First-principles data

According to r2SCAN, rhombohedral ScTi₃Ni₄ in R-3m has an unscreened Drude plasma energy of 2.87 eV, an unscreened plasma energy (minimum over polarisation directions) of 2.29 eV, a lowest plasmon energy of 14.77 eV, an opaque-surface solar absorptance α_sol of 44 %, a fraction of daylight transmitted by a 10-nm-thick film of 30 % and an energy width ΔE of the hyperbolic window of 0.00 eV.
According to r2SCAN, BaRhAuP in P4/nmm (remark: metallic, and in good metals electrons carry most of the heat) has a Pugh ratio (K/G) of 2.26, a longitudinal sound velocity of 3.79 km/s, a shear wave velocity of 2.00 km/s, an average sound speed v_avg of 2.23 km/s, a Debye temp. of 235 K and a glass limit of κ_lat of 0.54 W/(m K).
According to r2SCAN, rhombohedral CeYP₂ in R-3m has a principal EFG component V_zz at the Y site of -0.40 ×10²¹ V/m², an asymmetry parameter of the electric field gradient at Y of 0.00, a principal EFG component V_zz at the P site of 0.06 ×10²¹ V/m² and an asymmetry parameter of the electric field gradient at P of 0.00.
According to r2SCAN, monoclinic MgNi₃As₂ in C2/m has a 3d-projected electron count per Ni site in the occupied bands of 8.9, a band center ε_3d − E_F of occupied Ni states of -2.18 eV, a 4s-projected electron count per As site in the occupied bands of 1.7, a band center ε_4s − E_F of occupied As states of -12.36 eV, a 4p-projected electron count per As site in the occupied bands of 4.1 and a band center ε_4p − E_F of occupied As states of -4.80 eV.
According to r2SCAN, Ag3Ga2Sn in Cmcm has a partial DOS of Ag 4d states at E_F per eV and Ag atom of 0.062, a partial DOS of Ga 4s states at E_F per eV and Ga atom of 0.12, a partial DOS of Ga 4p states at E_F per eV and Ga atom of 0.42, a partial DOS of Sn 5s states at E_F per eV and Sn atom of 0.094 and a partial DOS of Sn 5p states at E_F per eV and Sn atom of 0.43.
At the r2SCAN level, trigonal RaMgCr₂O₈ in P-3m1 shows a principal EFG component V_zz at the Cr site of 1.75 ×10²¹ V/m², an asymmetry parameter of the electric field gradient at Cr of 0.00, a Cr quadrupolar coupling magnitude of 6.36 MHz and a highest Cr NQR frequency of 3.18 MHz.
At the r2SCAN level, Sc5Ru4Cd in P4/mmm shows a wavelength of the reflectance dip of 440 nm and a reflectance at the dip minimum of 40 %.
According to r2SCAN, tetragonal MgZrPd₂Bi₂ in I-42d has a distance between the nearest zirconium and palladium atoms of 2.76 Å, a distance between the nearest palladium and bismuth atoms of 2.79 Å and a distance between the nearest magnesium and palladium atoms of 2.85 Å.
According to r2SCAN, the 155Gd Mössbauer resonance in orthorhombic GdNi₂SiH in Cmcm has a Gd isomer shift relative to the SmPd₃ source of 0.43 mm/s, a quadrupole coupling eQV_zz at the Gd site of -5.35 mm/s, a principal EFG component V_zz at the Gd site of -12.1 ×10²¹ V/m² and an asymmetry parameter of the electric field gradient at Gd of 0.97.
According to r2SCAN, α-lead orthovanadate has a C44 of 20.9 GPa, a C55 of 25.9 GPa, a C66 of 21.1 GPa, a C15 of 10.0 GPa, a C25 of -5.0 GPa and a C35 of -20.7 GPa.
At the r2SCAN level, hexagonal PuIr₆Si₄ in P-6m2 shows a calculated E_g^SOC of 0.00 eV.
According to r²SCAN+U, monoclinic FrCrF₆ in C2/m has a m_h* along c of 8.2 m0.